Calculated properties

AgCaScF<sub>6</sub> (No. 143) by PET-MAD-S 1.6 (machine-learned potential) => compression modulus 106 GPa
Mg<sub>2</sub>STe (No. 156) by r²SCAN => frequency of the lowest Γ-point optical mode (negative values denote imaginary frequencies) 66.79 cm^-1, direction-averaged lattice contribution to the thermal conductivity at 300 K 11.71 W/mK, lattice thermal conductivity κ<sub>⊥</sub> (normal to c) at 300 K 12.81 W/mK, c-axis component of the lattice thermal conductivity tensor at 300 K 9.500 W/mK, mean κ<sub>lat</sub> of the monoisotopic crystal at T = 300 K 12.40 W/mK
HgRhNiIn (F-43m), on the lattice of MgRhNiIn by r²SCAN => theoretical energy band gap 0.00 eV
Ag2GaBS4 (I-4) by mBJ => theoretical minimum direct energy gap 2.917 eV
La<sub>2</sub>Ga<sub>2</sub>TeSe<sub>3</sub> (No. 6) by HSE06 => volume 25.8 Å3/atom
Bi-I, -1.5% uniaxial strain along [1-100] by r²SCAN => a 4.490 angstrom, lattice constant c 12.46 angstrom, ρ 9.480 g/cc, average nearest-neighbor distance 3.057 angstrom, min. Bi–1NN distance 3.057 angstrom, largest Bi–ligand distance in the first coordination shell 3.638 angstrom; vs experiment: unstrained Bi (R-3m): a = 4.56, c = 11.87 Å (single crystal), density 9.747 g/cm³ (at STP)
ScZrCo<sub>2</sub> (No. 65) by r²SCAN => density of electronic states g(E) within roughly 0.4 eV on either side of the Fermi level 0.418 states/eV per atom, spin polarisation of the electronic states near the Fermi level 46.02 %, max. Γ phonon freq. (computed cell) 277.1 cm^-1, largest local magnetic moment (spin contribution) 1.276 μ_B
Zn<sub>3</sub>Sb<sub>6</sub>SeS<sub>2</sub> (No. 8) by B3LYP => theoretical energy band gap 1.27 eV